Computed values

## chromium disulfide (CrS2) in Pa-3
r²SCAN results
density: 4.016 g/cm³
mean distance to the nearest neighbour: 2.386 Å
lattice constant a: 5.770 Å
mean distance from the Cr site to its 6 nearest neighbours: 2.386 Å

## w-boron nitride
WC results
calculated band gap: 5.0 eV
experiment: BN (hexagonal, P63/mmc): band gap 6.4 eV (approximate)